Calculated properties

| Formula | Symmetry | Functional | Result |
|---|---|---|---|
| Cd3SnS2F6 | C2/m | r²SCAN+SOC | SOC-induced valence-band spin splitting 0.00 meV; k-linear spin-splitting coefficient of the valence band 0.00 eV Å; conduction-electron spin splitting 0.00 meV; SOC-induced spin-splitting parameter α (conduction band) 0.00 eV Å |
| C15H13ClNO2PSe | P-1 | r²SCAN+SOC | SOC-induced valence-band spin splitting 0.00 meV; k-linear spin-splitting coefficient of the valence band 0.00 eV Å; conduction-electron spin splitting 0.00 meV; SOC-induced spin-splitting parameter α (conduction band) 0.00 eV Å |
| Fr2LiBiBr6 | Fm-3m | r²SCAN+SOC | SOC-induced valence-band spin splitting 0.00 meV; k-linear spin-splitting coefficient of the valence band 0.00 eV Å; conduction-electron spin splitting 0.00 meV; SOC-induced spin-splitting parameter α (conduction band) 0.00 eV Å |
| YInTe2 | Pmmn | r²SCAN+SOC | SOC-induced valence-band spin splitting 0.00 meV; k-linear spin-splitting coefficient of the valence band 0.00 eV Å; conduction-electron spin splitting 0.00 meV; SOC-induced spin-splitting parameter α (conduction band) 0.00 eV Å |
| C6H6BIO2 | P-1 | r²SCAN+SOC | SOC-induced valence-band spin splitting 0.00 meV; k-linear spin-splitting coefficient of the valence band 0.00 eV Å; conduction-electron spin splitting 0.00 meV; SOC-induced spin-splitting parameter α (conduction band) 0.00 eV Å |
| Li2CaTa2O7 | Cmcm | r²SCAN+SOC | SOC-induced valence-band spin splitting 0.00 meV; k-linear spin-splitting coefficient of the valence band 0.00 eV Å; conduction-electron spin splitting 0.00 meV; SOC-induced spin-splitting parameter α (conduction band) 0.00 eV Å |
| K2NaHTe | P4/mmm | r²SCAN+SOC | SOC-induced valence-band spin splitting 0.00 meV; k-linear spin-splitting coefficient of the valence band 0.00 eV Å; conduction-electron spin splitting 0.00 meV; SOC-induced spin-splitting parameter α (conduction band) 0.00 eV Å |
| BaVF7 | P2_1/m | r²SCAN+SOC | SOC-induced valence-band spin splitting 0.00 meV; k-linear spin-splitting coefficient of the valence band 0.00 eV Å; conduction-electron spin splitting 0.00 meV; SOC-induced spin-splitting parameter α (conduction band) 0.00 eV Å |
| MgNb2O6 | P42/mnm | r²SCAN+SOC | SOC-induced valence-band spin splitting 0.00 meV; k-linear spin-splitting coefficient of the valence band 0.00 eV Å; conduction-electron spin splitting 0.00 meV; SOC-induced spin-splitting parameter α (conduction band) 0.00 eV Å |
| C15H16N2O6 | P2_1 | r²SCAN+SOC | SOC-induced valence-band spin splitting 0.00 meV; conduction-electron spin splitting 0.00 meV |
| Cs2Pb(NO3)2Cl2 | I41/amd | r²SCAN+SOC | SOC-induced valence-band spin splitting 0.00 meV; k-linear spin-splitting coefficient of the valence band 0.00 eV Å; conduction-electron spin splitting 0.00 meV; SOC-induced spin-splitting parameter α (conduction band) 0.00 eV Å |
| K2SnCl4·H2O | Pnma | r²SCAN+SOC | SOC-induced valence-band spin splitting 0.00 meV; k-linear spin-splitting coefficient of the valence band 0.00 eV Å; conduction-electron spin splitting 0.00 meV; SOC-induced spin-splitting parameter α (conduction band) 0.00 eV Å |
| BaCu2ZrSe4 | I222 | r²SCAN+SOC | SOC-induced valence-band spin splitting 0.00 meV; conduction-electron spin splitting 32 meV |
| C15H13FO3S | P-1 | r²SCAN+SOC | SOC-induced valence-band spin splitting 0.00 meV; k-linear spin-splitting coefficient of the valence band 0.00 eV Å; conduction-electron spin splitting 0.00 meV; SOC-induced spin-splitting parameter α (conduction band) 0.00 eV Å |
| Ca4PSe2Br | P2/m | r²SCAN+SOC | SOC-induced valence-band spin splitting 0.00 meV; k-linear spin-splitting coefficient of the valence band 0.00 eV Å; conduction-electron spin splitting 0.00 meV; SOC-induced spin-splitting parameter α (conduction band) 0.00 eV Å |
| Cs2CdCl3F | Immm | r²SCAN+SOC | SOC-induced valence-band spin splitting 0.00 meV; k-linear spin-splitting coefficient of the valence band 0.00 eV Å; conduction-electron spin splitting 0.00 meV; SOC-induced spin-splitting parameter α (conduction band) 0.00 eV Å |